Computed values

| Compound | Space group | experiment | Theory | Remark | Enthalpy of formation [eV per atom] |
|---|---|---|---|---|---|
| Fe10SnSi | C2/m | - | SevenNet-l3i5 (machine-learned potential) | - | -0.09 |
| CaPdMg6 | P4/mmm | - | HSE06 | doubtful: it includes the strain energy of another functional's geometry | -0.15 |
| TaCoSi | Cmcm | - | PET-OMat-S (machine-learned potential) | - | -0.64 |
| SrH2 | P63/mmc | SrH2 (α, PbCl2 type, Pnma): formation enthalpy = -177 kJ/mol, or -0.611 eV/atom (298 K) | PBEsol | - | -0.56 |
| ZrMo2Se8 | P-3m1 | - | optB88-vdW | - | -0.35 |
| Ru6Ge2Si | P-62m | - | rMS-RPBEl | - | -0.11 |
| CaPdGe | P21/c | - | r²SCAN | - | -0.82 |
| YGeTaO6 | P-31m | - | PBEsol | - | -2.76 |
| Zr2C | P-3m1 | - | HSE06 | - | -0.73 |
| Mg4PdAg2 | R-3m | - | PBEsol | - | -0.31 |
| In6NP4As | P3m1 | - | MACE-MPA-0 (machine-learned potential) | - | -0.11 |
| MgHg3Te4 | Amm2 | - | PBEsol | - | -0.32 |
| Ag2TeI6 | R-3 | - | PET-MAD-S 1.6+D3(BJ) (machine-learned potential) | - | -0.46 |
| TiPdPb | F-43m | - | PBEsol | - | -0.33 |
| RbNaCdTe2 | Cm | - | BLYP | doubtful: it includes the strain energy of another functional's geometry | -0.90 |
| MgIn7 | Fm-3m | - | AM05 | doubtful: it includes the strain energy of another functional's geometry | -0.03 |